Computed values

Compound  Space group  Case  Method  Largest on-site spin moment [Bohr magnetons]
LiFeBr2I2  C2  -  HSE06 hybrid DFT  3.961
Rb2PuO2Cl4  C2/m  (001) biaxial strain, ε = +2.4%  HSE06 hybrid DFT  2.249